monoclinic MgHf2Ti3N6 (No. 12) was studied in r²SCAN, where its per-atom electron population of the occupied Hf(5d) states equals 2.3, its occupied Hf 5d band center relative to the Fermi level equals -5.06 eV, its per-atom electron population of the occupied Ti(3d) states equals 2.4, its occupied Ti 3d band center relative to the Fermi level equals -3.83 eV, its per-atom electron population of the occupied N(2p) states equals 4.3 and its occupied N 2p band center relative to the Fermi level equals -5.17 eV.

orthorhombic Rb3BrCl2 (No. 71) was studied in r²SCAN+rVV10, where its per-atom electron population of the occupied Rb(4p) states equals 6.0, its occupied Rb 4p band centre relative to the VBM equals -8.51 eV, its per-atom electron population of the occupied Br(4p) states equals 5.8, its occupied Br 4p band centre relative to the VBM equals -0.27 eV, its per-atom electron population of the occupied Cl(3p) states equals 5.8 and its occupied Cl 3p band centre relative to the VBM equals -0.62 eV.

Within r²SCAN+rVV10, β-ReCl4 (P2/c) is found to have a per-atom electron population of the occupied Re(5d) states of 5.1, an occupied Re 5d band centre relative to the VBM of -3.42 eV, a per-atom electron population of the occupied Cl(3p) states of 5.3 and an occupied Cl 3p band centre relative to the VBM of -3.20 eV.

monoclinic Mg3Ga4Al2 (No. 12) was studied in r²SCAN, where its per-atom electron population of the occupied Ga(4s) states equals 1.2, its occupied Ga 4s band center relative to the Fermi level equals -6.72 eV, its per-atom electron population of the occupied Ga(4p) states equals 2.8, its occupied Ga 4p band center relative to the Fermi level equals -3.09 eV, its per-atom electron population of the occupied Al(3p) states equals 2.2 and its occupied Al 3p band center relative to the Fermi level equals -4.15 eV.

Within r²SCAN, orthorhombic La2CePt3Sn3 (No. 38) is found to have a per-atom electron population of the occupied La(5d) states of 2.2, an occupied La 5d band center relative to the Fermi level of -2.97 eV, a per-atom electron population of the occupied La(4f) states of 0.2, an occupied La 4f band center relative to the Fermi level of -2.35 eV, a per-atom electron population of the occupied Ce(5d) states of 2.2 and an occupied Ce 5d band center relative to the Fermi level of -2.99 eV.

Within r²SCAN+U, CoInGa2O6 (C2/c) is found to have a per-atom electron population of the occupied Co(3d) states of 6.7, an occupied Co 3d band centre relative to the VBM of -4.67 eV, a per-atom electron population of the occupied In(5s) states of 0.5, an occupied In 5s band centre relative to the VBM of -4.96 eV, a per-atom electron population of the occupied In(5p) states of 0.7 and an occupied In 5p band centre relative to the VBM of -3.34 eV.

orthorhombic Ce3Pb3Sn4 (No. 65) was studied in r²SCAN, where its per-atom electron population of the occupied Ce(5d) states equals 2.3, its occupied Ce 5d band center relative to the Fermi level equals -2.27 eV, its per-atom electron population of the occupied Ce(4f) states equals 1.2, its occupied Ce 4f band center relative to the Fermi level equals -0.39 eV, its per-atom electron population of the occupied Pb(6s) states equals 1.6 and its occupied Pb 6s band center relative to the Fermi level equals -8.48 eV.

Within r²SCAN+rVV10, monoclinic RbK4Cl5 (No. 12) is found to have a per-atom electron population of the occupied Rb(4p) states of 6.0, an occupied Rb 4p band centre relative to the VBM of -8.12 eV, a per-atom electron population of the occupied K(3p) states of 6.0, an occupied K 3p band centre relative to the VBM of -10.82 eV, a per-atom electron population of the occupied Cl(3p) states of 5.8 and an occupied Cl 3p band centre relative to the VBM of -0.41 eV.

orthorhombic KZr2Te6 (No. 38) was studied in r²SCAN+rVV10, where its per-atom electron population of the occupied Te(5p) states equals 4.4 and its occupied Te 5p band center relative to the Fermi level equals -3.03 eV.

orthorhombic Mg5Rh6P (No. 71) was studied in r²SCAN, where its per-atom electron population of the occupied Rh(4d) states equals 8.7, its occupied Rh 4d band center relative to the Fermi level equals -2.25 eV, its per-atom electron population of the occupied P(3p) states equals 3.5 and its occupied P 3p band center relative to the Fermi level equals -5.22 eV.

Within r²SCAN, monoclinic AgBiO3 (No. 12) is found to have a per-atom electron population of the occupied Ag(4d) states of 9.8, an occupied Ag 4d band center relative to the Fermi level of -1.72 eV, a per-atom electron population of the occupied Bi(6s) states of 1.1, an occupied Bi 6s band center relative to the Fermi level of -9.64 eV, a per-atom electron population of the occupied Bi(6p) states of 1.1 and an occupied Bi 6p band center relative to the Fermi level of -4.82 eV.

Within r²SCAN, SrPtGe (P213) is found to have a per-atom electron population of the occupied Pt(5d) states of 9.1, an occupied Pt 5d band center relative to the Fermi level of -3.59 eV, a per-atom electron population of the occupied Ge(4s) states of 1.6, an occupied Ge 4s band center relative to the Fermi level of -8.85 eV, a per-atom electron population of the occupied Ge(4p) states of 3.3 and an occupied Ge 4p band center relative to the Fermi level of -3.02 eV.

Within r²SCAN, orthorhombic Pd5GaAl2 (No. 55) is found to have a per-atom electron population of the occupied Al(3p) states of 2.0 and an occupied Al 3p band center relative to the Fermi level of -4.32 eV.

Within r²SCAN, orthorhombic MoPt2Ge2Si (No. 26) is found to have a per-atom electron population of the occupied Ge(4p) states of 2.7, an occupied Ge 4p band center relative to the Fermi level of -4.40 eV, a per-atom electron population of the occupied Si(3p) states of 2.7 and an occupied Si 3p band center relative to the Fermi level of -4.55 eV.

La5Sn3P (P63/mcm) was studied in r²SCAN, where its per-atom electron population of the occupied La(5d) states equals 1.9, its occupied La 5d band center relative to the Fermi level equals -1.86 eV, its per-atom electron population of the occupied La(4f) states equals 0.1, its occupied La 4f band center relative to the Fermi level equals -1.21 eV, its per-atom electron population of the occupied Sn(5s) states equals 1.4 and its occupied Sn 5s band center relative to the Fermi level equals -6.70 eV.

tetragonal Pd6AgGe (No. 123) was studied in r²SCAN, where its per-atom electron population of the occupied Pd(4d) states equals 9.3, its occupied Pd 4d band center relative to the Fermi level equals -2.58 eV, its per-atom electron population of the occupied Ag(4d) states equals 9.8, its occupied Ag 4d band center relative to the Fermi level equals -4.33 eV, its per-atom electron population of the occupied Ge(4s) states equals 1.5 and its occupied Ge 4s band center relative to the Fermi level equals -9.01 eV.

triclinic KAlAs2O7 (No. 2) was studied in r²SCAN, where its per-atom electron population of the occupied K(3p) states equals 6.0, its occupied K 3p band centre relative to the VBM equals -11.12 eV, its per-atom electron population of the occupied Al(3p) states equals 0.7, its occupied Al 3p band centre relative to the VBM equals -4.57 eV, its per-atom electron population of the occupied As(4s) states equals 0.5 and its occupied As 4s band centre relative to the VBM equals -8.76 eV.

tetragonal ScFeCoB2 (No. 119) was studied in r²SCAN, where its per-atom electron population of the occupied Sc(3d) states equals 1.9, its occupied Sc 3d band center relative to the Fermi level equals -2.98 eV, its per-atom electron population of the occupied Fe(3d) states equals 6.7, its occupied Fe 3d band center relative to the Fermi level equals -3.06 eV, its per-atom electron population of the occupied Co(3d) states equals 7.8 and its occupied Co 3d band center relative to the Fermi level equals -2.49 eV.

orthorhombic GaSbS3 (No. 62) was studied in r²SCAN+rVV10, where its per-atom electron population of the occupied Ga(4s) states equals 1.0, its occupied Ga 4s band centre relative to the VBM equals -7.35 eV, its per-atom electron population of the occupied Ga(4p) states equals 1.7, its per-atom electron population of the occupied Sb(5s) states equals 1.9, its occupied Sb 5s band centre relative to the VBM equals -7.75 eV and its per-atom electron population of the occupied Sb(5p) states equals 2.4.

RbAg4Cl7 (Immm) was studied in r²SCAN+rVV10, where its per-atom electron population of the occupied Rb(4p) states equals 6.0, its occupied Rb 4p band center relative to the Fermi level equals -9.50 eV, its per-atom electron population of the occupied Ag(4d) states equals 9.7, its occupied Ag 4d band center relative to the Fermi level equals -2.88 eV, its per-atom electron population of the occupied Cl(3p) states equals 5.5 and its occupied Cl 3p band center relative to the Fermi level equals -2.77 eV.

Within r²SCAN, YbAu2Si2 (I4/mmm) is found to have a per-atom electron population of the occupied Yb(5d) states of 2.0, an occupied Yb 5d band center relative to the Fermi level of -4.24 eV, a per-atom electron population of the occupied Yb(4f) states of 13.7, an occupied Yb 4f band center relative to the Fermi level of -0.36 eV, a per-atom electron population of the occupied Au(5d) states of 9.6 and an occupied Au 5d band center relative to the Fermi level of -5.68 eV.

C12H19N5O2 (P-1) was studied in r²SCAN+rVV10, where its per-atom electron population of the occupied C(2p) states equals 2.6, its occupied C 2p band centre relative to the VBM equals -6.16 eV, its per-atom electron population of the occupied H(1s) states equals 0.7, its occupied H 1s band centre relative to the VBM equals -5.93 eV, its per-atom electron population of the occupied O(2p) states equals 4.5 and its occupied O 2p band centre relative to the VBM equals -3.93 eV.

Within r²SCAN+rVV10, rhombohedral K2CdSnCl6 (No. 146) is found to have a per-atom electron population of the occupied K(3p) states of 6.0, an occupied K 3p band centre relative to the VBM of -12.77 eV, a per-atom electron population of the occupied Cd(4d) states of 10, an occupied Cd 4d band centre relative to the VBM of -7.85 eV, a per-atom electron population of the occupied Sn(5s) states of 1.9 and an occupied Sn 5s band centre relative to the VBM of -4.55 eV.

Within r²SCAN, rhombohedral HfTi3Bi3 (No. 148) is found to have a per-atom electron population of the occupied Bi(6p) states of 3.7 and an occupied Bi 6p band center relative to the Fermi level of -2.97 eV.

Within r²SCAN, monoclinic BaSc2Si3O10 (No. 11) is found to have a per-atom electron population of the occupied O(2p) states of 5.1 and an occupied O 2p band centre relative to the VBM of -2.37 eV.

monoclinic Zr2Cr2Ge2C (No. 12) was studied in r²SCAN, where its per-atom electron population of the occupied Ge(4p) states equals 3.0, its occupied Ge 4p band center relative to the Fermi level equals -3.73 eV, its per-atom electron population of the occupied C(2p) states equals 3.3 and its occupied C 2p band center relative to the Fermi level equals -4.00 eV.

monoclinic V2P2O7 (No. 12) was studied in r²SCAN+U, where its per-atom electron population of the occupied V(3d) states equals 3.4, its occupied V 3d band centre relative to the VBM equals -0.72 eV, its per-atom electron population of the occupied P(3p) states equals 0.9, its occupied P 3p band centre relative to the VBM equals -7.98 eV, its per-atom electron population of the occupied O(2p) states equals 4.9 and its occupied O 2p band centre relative to the VBM equals -5.77 eV.

tetragonal Sc4MgRh3 (No. 123) was studied in r²SCAN, where its per-atom electron population of the occupied Sc(3d) states equals 1.9, its occupied Sc 3d band center relative to the Fermi level equals -2.19 eV, its per-atom electron population of the occupied Rh(4d) states equals 8.4 and its occupied Rh 4d band center relative to the Fermi level equals -2.79 eV.

triclinic C4H10Sb (No. 2) was studied in r²SCAN+rVV10, where its per-atom electron population of the occupied H(1s) states equals 0.7 and its occupied H 1s band centre relative to the VBM equals -6.14 eV.

orthorhombic V6Mo5Mn (No. 71) was studied in r²SCAN, where its per-atom electron population of the occupied V(3d) states equals 3.9, its occupied V 3d band center relative to the Fermi level equals -1.72 eV, its per-atom electron population of the occupied Mo(4d) states equals 5.4, its occupied Mo 4d band center relative to the Fermi level equals -2.24 eV, its per-atom electron population of the occupied Mn(3d) states equals 5.7 and its occupied Mn 3d band center relative to the Fermi level equals -2.38 eV.

Within r²SCAN+rVV10, BaAg3Te3 (P63/m) is found to have a per-atom electron population of the occupied Ag(4d) states of 9.9, an occupied Ag 4d band center relative to the Fermi level of -4.31 eV, a per-atom electron population of the occupied Ba(5p) states of 6.0, an occupied Ba 5p band center relative to the Fermi level of -13.30 eV, a per-atom electron population of the occupied Te(5s) states of 1.9 and an occupied Te 5s band center relative to the Fermi level of -10.87 eV.

La2AgZn7 (P-4m2) was studied in r²SCAN, where its per-atom electron population of the occupied Zn(3d) states equals 10 and its occupied Zn 3d band center relative to the Fermi level equals -7.30 eV.